crystal, space group, theory, volume-normalized absorption cross section of a small nanosphere in water (400–700 nm) [μm²/μm³], volume-normalized absorption cross section of a small nanosphere in water (700–1350 nm) [μm²/μm³]
La-Ru-Al compound LaRuAl3, "P63/mmc, #194", r²SCAN, 14, 4.9